Computed values

* VCr3Te6 (R-3, rhombohedral): PET-OMat-S (machine-learned potential) (remark: doubtful: the cell and its end members may not have kept one structure) energy of mixing from V2Te3 and Cr2Te3 in the R-3 structure -27.03 meV/atom